Simulation summary

| Crystal | Symmetry | Case | Functional | Result |
|---|---|---|---|---|
| PbSr3Se4 | Cmmm, orthorhombic | As-on-Se substitution (As_Se) | r2SCAN+rVV10, against HSE06's band edges | dopant acceptor level above the VBM 0.84 eV; deepest defect level measured from the nearest band edge 0.84 eV |
| CdBi2O6 (0001) | P-31m, trigonal | on: anion | r2SCAN meta-GGA | anion-site hydrogen adsorption energy ΔE_ads -1.44 eV |
| InRbAsTe | Cmcm, orthorhombic | - | r2SCAN+rVV10, with faces that a learned potential relaxed and DFT didn't | E_form of a 5 nm particle from MLFF-relaxed slabs not re-relaxed in DFT -0.519 eV/atom |
| MnCoPbF6 | P312, trigonal | - | HSE06 hybrid DFT | calculated band-gap energy 4.85 eV |
| MoCoCa2O6 | P2_1/c, monoclinic | - | r2SCAN+U | oxygen evolution overpotential η 0.63 V; ΔG_O* − ΔG_OH* 1.86 eV; ΔG_OH* 0.00 eV; abs(ΔG_O* − ΔG_OH* − 1.6 eV) 0.26 eV |
| CsGaTi2O6 | Immm | - | r2SCAN+rVV10 | atomic volume 14.3 A^3/atom |
| Zr7AuSr16O32 | P-1, triclinic | - | r2SCAN0 | atomic volume 15.2 A^3/atom |
| VMnO2 (10-14) | R-3m, rhombohedral | - | r2SCAN+U | ionization potential (IP) 2.49 eV |
| spinel Ir2LiO4 | - | - | r2SCAN meta-GGA | calculated density 9.38 g cm⁻³; formation energy ΔE_cp relative to the most competing phases 142 meV atom⁻¹; E_coh 4.92 eV/atom; electronic density of states at the Fermi level N(E_F) 0.56 per eV per atom |
| Bi2MgO4 | P42/mbc | (110) surface | r2SCAN meta-GGA | ionization potential (IP) 6.34 eV |
| TcW3 | Cmmm, orthorhombic | - | r2SCAN meta-GGA | magnetization M 0.00 μB/atom |
| W8VO25 | P2_1/m, monoclinic | - | r2SCAN meta-GGA | formation enthalpy -2.32 eV/atom |
| LaYO3 | R-3 | - | r2SCAN+U, at the ground state's structure | estimated energy separation from the Ce³⁺ 5d state to the conduction band minimum 0.45 eV |
| cubic perovskite SrTaO3 | Pm-3m | (100) surface | r2SCAN+rVV10 | E_surf 1.37 J m-2 |
| Ga2Sc2MgO7 | P6_3mc, hexagonal | - | r2SCAN meta-GGA | calculated density 4.55 g cm⁻³; formation energy ΔE_cp relative to the most competing phases 50 meV atom⁻¹; E_coh 5.90 eV/atom |
| Th3Co2N5 | Immm, orthorhombic | - | r2SCAN+rVV10 | calculated density 10.97 g cm⁻³; formation energy ΔE_cp relative to the most competing phases 0 meV atom⁻¹; E_coh 6.66 eV/atom; electronic density of states at the Fermi level N(E_F) 0.29 per eV per atom |